crystal	space group	theory	result
tetragonal Ni5SnTe2	I4/mmm, tetragonal	r2SCAN+rVV10	mean Bader charge (Ni) -0.09 e; mean Bader charge (Sn) 0.55 e; mean Bader charge (Te) -0.04 e
orthorhombic La2CuSbS5	Cmc2_1, orthorhombic	DFT (r2SCAN)	mean Bader charge (La) 1.91 e; mean Bader charge (Cu) 0.44 e; mean Bader charge (Sb) 1.25 e; mean Bader charge (S) -1.10 e
Sr2MnPt4Sb3	P-4m2	DFT (r2SCAN)	mean Bader charge (Sr) 1.44 e; mean Bader charge (Mn) 0.83 e; mean Bader charge (Pt) -1.15 e; mean Bader charge (Sb) 0.30 e
tetragonal Mg5Zn3	I4/mmm, tetragonal	DFT (r2SCAN)	mean Bader charge (Mg) 1.27 e; mean Bader charge (Zn) -2.11 e
orthorhombic Ca11Cu4In9	Cmmm, orthorhombic	DFT (r2SCAN)	mean Bader charge (Ca) 1.30 e; mean Bader charge (Cu) -1.00 e; mean Bader charge (In) -1.15 e
cubic YbAc2Mg	Fm-3m, cubic	DFT (r2SCAN)	mean Bader charge (Yb) -0.22 e; mean Bader charge (Ac) 0.39 e; mean Bader charge (Mg) -0.56 e
monoclinic ZnPtF5	C2/c, monoclinic	DFT (r2SCAN)	mean Bader charge (Zn) 1.52 e; mean Bader charge (Pt) 1.65 e; mean Bader charge (F) -0.63 e
monoclinic Al4(P2S6)3	C2, monoclinic	r2SCAN+rVV10	mean Bader charge (Al) 2.33 e; mean Bader charge (P) 1.30 e; mean Bader charge (S) -0.95 e